Calculated properties

Within HSE, TaW$_2$Ti$_4$Cu$_2$ in C2/m (in the unit cell of TaW$_2$Ti$_4$Mo$_2$) is found to have a density of states within about 0.2 eV of the Fermi level of 0.806 states/eV per atom.
GdCoPb5 in P4/mmm (on the lattice of GdCoIn5) was studied in GGA-PBEsol, where its density of states within about 0.2 eV of the Fermi level equals 0.657 states/eV per atom, its spin polarisation near the Fermi level equals -6.67 % and its largest spin moment on one atom equals 6.892 μB.